At the r2SCAN+rVV10 shifted to the HSE06 gap level, MnMgSe$_{2}$ (R3m) shows a refractive index at 589 nm (across c) of 2.35 and a refractive index at 589 nm (along c) of 2.31.